ZrTi2O6 (Cm), holes by HSE06 + spin-orbit coupling -> thermopower S with 1e+18 carriers/cm³ at 300 K 742 μV K⁻¹, thermopower S with 1e+19 carriers/cm³ at 300 K 545 μV K⁻¹, thermopower S with 1e+20 carriers/cm³ at 300 K 355 μV K⁻¹, thermopower S with 1e+21 carriers/cm³ at 300 K 188 μV K⁻¹